The reaction SiH2Cl2(g) → SiHCl2* + H* (dissociative adsorption) at the two atoms of one dimer (bare Si and bare Si) on clean Si₀.₇₅Ge₀.₂₅(001) 2x1 (2.41 nm² slab cell) was studied in r2SCAN+rVV10 (remark: not checked against measurements; one random arrangement of the alloy), where its binding energy before reaction (negative if bound) equals -0.44 eV and its reaction energy from separated reactants to product equals -2.35 eV.
Within RPBE on rescaled rev-vdW-DF2 geometries, a substitutional nitrogen impurity on a host site 2.3 Å below the stepped (321) face of molybdenum (N displaced from the lattice site after relaxation) (remark: the same calculation in rev-vdW-DF2 missed its lab check on pure metals; a host atom moved far off its site) is found to have a ΔE for host + NH₃(g) → host with N in place of one Mo + 3/2 H₂(g) + Mo(s) of 1.63 eV and an E_segr from a like site at 4.0 Å depth to this site (negative if exothermic) of -1.08 eV.
Within RPBE//r2SCAN+rVV10, the reaction H* + H* → H2(g) (recombinative desorption) at two neighbouring top atoms (Ga-H and Ga-H) on H-covered GaN(0001), with one Si atom in the nearest like top site that isn't bonded to the site (0.75 ML H coverage, 1.05 nm² surface cell) (remark: not checked against measurements) is found to have an E_rxn, adsorbed final state, no desorption of 1.74 eV.
Bis(ethylcyclopentadienyl)ruthenium adsorbed on a full inhibitor layer of aniline (bound by aniline + OH* → C6H6N* + H2O; 4.5 per nm²) on amorphous Al2O3 with 7.2 OH per nm² (1.11 nm² cell) was studied in transition-state theory on optB88-vdW//r2SCAN+rVV10 (remark: not checked against measurements; one patch of a glass that a learned potential made; the slab has a lower form; with estimated vibrations), where its Arrhenius activation energy for molecular desorption (250 °C) equals 0.77 eV, its log10 of the rate coefficient for molecular desorption in s⁻¹ at 150 °C equals 9.1, its log10 of the rate coefficient for molecular desorption in s⁻¹ at 250 °C equals 10.9 and its log10 of the rate coefficient for molecular desorption in s⁻¹ at 350 °C equals 12.0.
Within PBE0-D3(BJ)/SMD//B3LYP-D4, the splitting of the silicon model compound Si(SiH₃)₂(OH)-SiH₃ at the Si-Si bond by NH₃ in water (3 extra explicit H2O, [etchant] = 1 M, direct route, no adduct) (remark: this method missed its lab check) is found to have a Gibbs energy change ΔG for forming the prereaction complex from the separated reactants at 25 °C of 10.7 kJ/mol, a Gibbs free energy of the first transition state (Si-N bond formation and Si-Si bond cleavage) relative to the separated reactants at 25 °C of 121.5 kJ/mol, a Gibbs free energy of the intermediate (bond cleaved, new group on the central atom) relative to the separated reactants at 25 °C of 105.8 kJ/mol, a ΔG of TS2 vs. separated reactants (H transfer, 25 °C) of 103.4 kJ/mol and a product-complex free energy at 25 °C, referenced to the free reactants of -9.4 kJ/mol.
Within scalar-relativistic ωB97M-V, a free pair of neutral strontium and lanthanum atoms (lowest-energy electronic solution found, vs. two non-interacting atoms) (remark: not checked against measurements) is found to have an interaction energy at a separation of 1.4 Å of 62.50 eV, an interaction energy at a separation of 1.5 Å of 43.93 eV, an interaction energy at a separation of 1.6 Å of 31.05 eV, an interaction energy at a separation of 1.8 Å of 15.41 eV, an interaction energy at a separation of 2 Å of 7.567 eV and an interaction energy at a separation of 2.2 Å of 3.628 eV.
the aqueous cleavage of the Si-N bond of Si(NH2)3-N(SiH3)2 (a cluster model of silicon nitride) by NH2OH (by its O) (3 further explicit waters, etchant at 1 mol/L, associative path) was studied in ωB97M-V/SMD//B3LYP-D4 (remark: this method missed its lab check; ωB97M-V's Si-N barriers are far below those from measured etch rates), where its free energy of activation ΔG_act (25 °C, max. rise from reactants or any prior minimum) equals 71.5 kJ/mol, its log10 of the pseudo-first-order Eyring rate constant per bond in s⁻¹ at 25 °C and 1 mol/L etchant equals 0.3 and its decimal logarithm of the second-order Eyring rate coefficient per bond in dm³ mol⁻¹ s⁻¹ at 25 °C and infinite dilution equals 0.3.
An O atom (bonded to 1 In and 3 Zn at 1.93 to 2.31 Å) in underdense amorphous InGaZnO₄ of density 5.24 g/cm³ (quenched structure 8, no defects) was studied in HSE06 on r2SCAN geometries (remark: such values missed their lab check; a learned potential made the glass), where its C_Q (e²qQ/h) of ¹⁷O equals 1.76 MHz.
Within r2SCAN, H_i in a-In-Ga-Zn-O (In:Ga:Zn = 1:3:6) (remark: a learned potential made the glass; not checked against measurements; leaves out levels buried in the valence band; some of its traps are shallow in r2SCAN, and may ionise in a larger cell) is found to have a standard deviation over sites of the filled Kohn-Sham defect level (charge -1, as a hydroxyl beside two trapped electrons) of 0.34 eV.
the reaction Al(N(CH3)2)3Cl* → Al(N(CH3)2)3* + Cl* on Al/Rh-terminated RhAl(110) was studied in optB88-vdW//rev-vdW-DF2 (remark: this method puts whole depositions too far uphill), where its ΔE_rxn (species adsorbed separately) equals -0.21 eV.
The reaction Ru(EtCp)2 → C14H17Ru* + H* (by C-H scission; Ru(EtCp)2 = bis(ethylcyclopentadienyl)ruthenium) at a full inhibitor layer of pivalic acid (bound by tBuCOOH → C5H9O2* + ½ H2; 3.8 per nm²) on bare Ru(0001) surface (lateral cell area: 1.57 nm²) was studied in rev-vdW-DF2//r2SCAN+rVV10 (remark: not checked against measurements; the inhibitors move aside, over an unknown barrier), where its reaction energy from the separated reactants to the adsorbed products equals 0.30 eV.
An O atom (bonded to 1 In, 1 Ga and 2 Zn; 3.05 Å from the defect) at an O vacancy (charge +2; the missing O was bonded to 1 In, 1 Ga and 1 Zn; nearest metals Zn at 2.4 Å, In at 2.5 Å, Ga at 2.8 Å, Zn at 3.1 Å and Zn at 3.3 Å) in amorphous In-Ga-Zn oxide (In:Ga:Zn = 1:3:2) was studied in HSE06 on r2SCAN geometries (remark: such values missed their lab check; a learned potential made the glass), where its C_Q (e²qQ/h) of ¹⁷O equals -2.07 MHz.
dissociative electron attachment to gas-phase RhBr₃ yielding Br⁻ and RhBr₂ was studied in ωB97M-V//ωB97X-D3(BJ) (remark: not checked against measurements; a ground state's spin is unsure), where its Eth (thermochemical, 0 K) equals -1.66 eV.
OH⁻-mediated Ge–Sn bond scission in the GeSn model cluster Ge(OH)₃-SnH₃ in water (3 additional explicit water molecules, 1 M etchant, associative mechanism) was studied in ωB97M-V/SMD//B3LYP-D4 (remark: this method missed its lab check), where its free energy of activation ΔG_act (25 °C, max. rise from reactants or any prior minimum) equals 75.5 kJ/mol, its log10 of the pseudo-first-order Eyring rate constant per bond in s⁻¹ at 25 °C and 1 mol/L etchant equals -0.4 and its decimal logarithm of the second-order Eyring rate coefficient per bond in dm³ mol⁻¹ s⁻¹ at 25 °C and infinite dilution equals -0.4.
Ca₃Ag₈ (Im-3m, No. 229) (r2SCAN-relaxed structure) was studied in LAK, where its ρ₀λ product (constant mean free path approximation) equals 19.5 ×10⁻¹⁶ Ω m².
Within ωB97X-D3(BJ), gaseous OsMe3⁻ (singlet, anion of: trimethylosmium) is found to have a centre-to-ligand Os–C distance of 2.026 Å and a C-Os-C bond angle of 111 °.
An In-for-Si substitution in β-Si₃N₄ was studied in r2SCAN, where its QTAIM charge of the In atom with the defect in the -1 charge state equals 1.72 e and its QTAIM charge of the In atom with the defect in the -3 charge state equals 0.65 e.
Within ωB97M-V/SMD//B3LYP-D4 with no outer waters, [TiF₄(H₂O)₂]⁻(aq) (spin-1/2 octahedral complex) is found to have a smallest Ti–F Wiberg bond index (WBI) of 0.53, a highest titanium–fluorine Wiberg bond order of 0.59 and a Wiberg bond index (WBI) of the Ti–water bond of 0.21.
gaseous BMe(AsH3) (name: (arsine)(methyl)boron) was studied in binary-encounter-Bethe (BEB) theory on Hartree-Fock orbitals with an ωB97M-V threshold (remark: not checked against measurements; a ground state's spin is unsure), where its total electron ionization cross section at 8 eV equals 0.0423 Å², its total electron ionization cross section at 10 eV equals 0.638 Å², its total electron ionization cross section at 12 eV equals 1.35 Å², its total electron ionization cross section at 15 eV equals 2.66 Å², its total electron ionization cross section at 20 eV equals 5.27 Å² and its total electron ionization cross section at 30 eV equals 8.56 Å².
An O atom (bonded to 1 In and 2 Ga at 1.87 to 2.14 Å) in amorphous multicomponent oxide with In, Ga and Zn cations in a mole ratio of 2:2:1 (quenched structure 7, no defects) was studied in LAK on r2SCAN geometries (remark: such values missed their lab check; a learned potential made the glass), where its C_Q (e²qQ/h) of ¹⁷O equals 4.79 MHz.
Within r2SCAN, the Σ43 (335)[1-10] symmetric tilt grain boundary in bcc W (remark: not checked against measurements) is found to have a work of separation W_sep to relaxed, clean crystal surfaces of 5.57 J m⁻² and a bulk cleavage energy on the grain boundary planes of 7.71 J m⁻².
an isolated Ru atom on Cu(111) precovered with 1/4 monolayer of O was studied in r2SCAN+rVV10 (remark: the added element's arrangement is assumed), where its nearest O neighbor distance in the transition-state geometry of the most favorable hop equals 1.84 Å, its vertical distance above the clean surface's outermost atom at the saddle of the minimum-barrier hop equals 0.81 Å, its atoms-in-molecules (AIM) charge at the saddle point of the minimum-barrier hop equals 0.50 e and its size of the adatom's Hirshfeld spin moment at the activated state of the easiest hop equals 2.16 μ_B.
Within B2GP-PLYP-D3(BJ)//ωB97X-D3(BJ), the gas-phase ion-pair formation e⁻ + GeMe3(NC4H8) → GeMe2(NC4H8)⁺ + CH3⁻ + e⁻ (ligand: pyrrolidino) (remark: not checked against measurements) is found to have an Eth (thermochemical, 0 K) of 8.81 eV.
the AlH(N,N′-dimethylacetamidinato) adsorbate on Al/Co-terminated CoAl(110) (Me-amd: N,N'-dimethylacetamidinate) was studied in rev-vdW-DF2, where its r(C–C) within the adsorbate equals 1.50 Å and its aluminum–hydrogen bond length in the adsorbate equals 1.95 Å.